PBEsol run on CuNpSbO (space group P4/nmm, no. 129), shear strain of +1.8% between the [110] and [001] directions finished: mean density of states in a window of roughly ±0.2 eV centred on EF = 1.517 states/eV per atom, spin polarization near EF = 87.70 %, largest on-site spin moment = 3.436 μB, strain-induced change in total energy = 0.894 meV atom⁻¹, σ_shear = 0.933 GPa
LAK run on In4NPAs2 (space group P3m1), at 2 GPa finished: mean density of states in a window of roughly ±0.2 eV centred on EF = 0.063 states/eV per atom
PBEsol run on Ga3Zn4CuY2 (space group P-4m2, no. 115), under biaxial strain of +2% in the (100) plane finished: mean density of states in a window of roughly ±0.2 eV centred on EF = 0.382 states/eV per atom, strain-induced change in total energy = 6.815 meV atom⁻¹, average in-plane stress (σxx + σyy)/2 (tensile > 0) = 2.890 GPa
PBEsol run on In4NSb3 (space group R3m, no. 160), at 1.5 GPa finished: mean density of states in a window of roughly ±0.2 eV centred on EF = 0.207 states/eV per atom
r2SCAN run on Mn2Pd5Sb (space group I4/mmm, no. 139) finished: mean density of states in a window of roughly ±0.2 eV centred on EF = 0.363 states/eV per atom, largest on-site spin moment = 4.179 μB
r2SCAN run on Fe3N2 (space group R-3c, no. 167), 120° spin structure finished: mean density of states in a window of roughly ±0.2 eV centred on EF = 0.362 states/eV per atom, largest on-site spin moment = 2.780 μB
HSE06 run on RuY (space group Pm-3m, no. 221), uniaxially strained by -2.25% along [111], zero transverse strain finished: mean density of states in a window of roughly ±0.2 eV centred on EF = 0.473 states/eV per atom, Fermi-surface average of vF = 9.206 10⁵ m/s, strain-induced change in total energy = 5.094 meV atom⁻¹, uniaxial stress (tension positive) = -3.827 GPa
LDA run on Ta3Ni4 (space group I4/mmm), -1% uniaxial strain along [100] finished: mean density of states in a window of roughly ±0.2 eV centred on EF = 0.522 states/eV per atom
HSE06 run on Al3Mn4Ta (space group P4/mmm, no. 123) finished: mean density of states in a window of roughly ±0.2 eV centred on EF = 0.325 states/eV per atom, spin polarization near EF = -20.85 %, largest on-site spin moment = 4.050 μB
r2SCAN run on Lu3O (space group P63/mcm, no. 193), under biaxial strain of +1.6% in the (10-10) plane finished: mean density of states in a window of roughly ±0.2 eV centred on EF = 0.823 states/eV per atom, average in-plane stress (σxx + σyy)/2 (tensile > 0) = 2.265 GPa
vdW-DF-cx run on Zn5Hg (space group P-62m, no. 189) finished: mean density of states in a window of roughly ±0.2 eV centred on EF = 0.292 states/eV per atom
r2SCAN run on D023 Pd3Mn (space group I4/mmm, no. 139), ε_biax = +2% in the (100) plane, all other strains zero finished: mean density of states in a window of roughly ±0.2 eV centred on EF = 0.726 states/eV per atom, spin polarization near EF = -31.56 %, largest on-site spin moment = 4.228 μB, strain-induced change in total energy = 12.19 meV atom⁻¹, average in-plane stress (σxx + σyy)/2 (tensile > 0) = 6.107 GPa; vs measured: unstrained Pd3Mn (long-period Cu3Au-type superlattice, I4/mmm): ordered moment 4.1 μB (powder, for Mn, neutron diffraction)
r2SCAN run on Zn3AuZr2 (space group R-3m, no. 166) finished: mean density of states in a window of roughly ±0.2 eV centred on EF = 1.182 states/eV per atom
TM run on ReTa4 (space group I4/m, no. 87) finished: mean density of states in a window of roughly ±0.2 eV centred on EF = 0.803 states/eV per atom
PBEsol run on NbTaN (space group Cm, no. 8), under biaxial strain of -1.5% in the (001) plane finished: mean density of states in a window of roughly ±0.2 eV centred on EF = 0.363 states/eV per atom, average in-plane stress (σxx + σyy)/2 (tensile > 0) = -7.665 GPa
GAM run on ZnFe2CrN (space group P4/mmm, no. 123) finished: mean density of states in a window of roughly ±0.2 eV centred on EF = 0.925 states/eV per atom, spin polarization near EF = -18.67 %, largest on-site spin moment = 2.845 μB
WC run on CoMoTi2 (space group Fm-3m, no. 225) finished: mean density of states in a window of roughly ±0.2 eV centred on EF = 0.994 states/eV per atom, Fermi-surface average of vF = 3.069 10⁵ m/s
r2SCAN run on Al4NiCuRu2 (space group P4mm, no. 99) finished: mean density of states in a window of roughly ±0.2 eV centred on EF = 0.427 states/eV per atom, GH = 90.26 GPa, Young's modulus (Voigt–Reuss–Hill average) = 232.2 GPa, elastic stiffness constant C11 = 268.1 GPa, elastic stiffness constant C12 = 121.5 GPa, elastic stiffness constant C13 = 148.5 GPa
TM run on A15 V3Ge (space group Pm-3n, no. 223) finished: mean density of states in a window of roughly ±0.2 eV centred on EF = 1.478 states/eV per atom
vdW-DF-cx run on Sc5HfMn4 (space group P4/mmm) finished: mean density of states in a window of roughly ±0.2 eV centred on EF = 1.775 states/eV per atom, spin polarization near EF = -54.75 %, largest on-site spin moment = 3.152 μB
r2SCAN run on Ga2In2BSb5 (space group R3m, no. 160) finished: mean density of states in a window of roughly ±0.2 eV centred on EF = 0.060 states/eV per atom
r2SCAN run on FeNi5 (space group Cmmm), +4.5% uniaxial strain along [001], other dimensions held finished: mean density of states in a window of roughly ±0.2 eV centred on EF = 0.718 states/eV per atom, spin polarization near EF = -58.84 %, largest on-site spin moment = 3.143 μB
rMS-RPBEl run on Al7Ti2 (space group Fmmm, no. 69) finished: mean density of states in a window of roughly ±0.2 eV centred on EF = 0.486 states/eV per atom
r2SCAN run on Mg2Al (space group P21/m) finished: mean density of states in a window of roughly ±0.2 eV centred on EF = 0.417 states/eV per atom, total energy with respect to the C2/c structure = 9.44 meV atom⁻¹
rMGGAC run on NiPd4Mg5 (space group P4/mmm, no. 123) (remark: doubtful) finished: mean density of states in a window of roughly ±0.2 eV centred on EF = 0.334 states/eV per atom
r2SCAN run on Pd2Pt2Ba2As3 (space group I-4m2, no. 119), with the lattice vectors of Ba2Pt2Pd2P3 (remark: doubtful) finished: mean density of states in a window of roughly ±0.2 eV centred on EF = 0.349 states/eV per atom
AM05 run on HgFe4Ta (space group F-43m, no. 216) finished: mean density of states in a window of roughly ±0.2 eV centred on EF = 0.709 states/eV per atom, spin polarization near EF = 9.72 %, largest on-site spin moment = 1.883 μB
r2SCAN run on Mn4FePtNi4 (space group P4mm), -0.8% biaxial strain in the (001) plane finished: mean density of states in a window of roughly ±0.2 eV centred on EF = 0.537 states/eV per atom, spin polarization near EF = -51.64 %, largest on-site spin moment = 3.756 μB
HSE06 run on MoCrAs2 (space group Pmc21, no. 26) finished: mean density of states in a window of roughly ±0.2 eV centred on EF = 0.396 states/eV per atom
HSE06 run on MoVTa (space group Imma, no. 74) finished: mean density of states in a window of roughly ±0.2 eV centred on EF = 0.363 states/eV per atom
r2SCAN run on Au6NiPd (space group I4/mmm, no. 139) finished: mean density of states in a window of roughly ±0.2 eV centred on EF = 0.447 states/eV per atom
PBEsol run on Ga2NiHf6 (space group P-62m, no. 189), uniaxial [0001] strain of -1% finished: mean density of states in a window of roughly ±0.2 eV centred on EF = 1.014 states/eV per atom, uniaxial stress (tension positive) = -1.679 GPa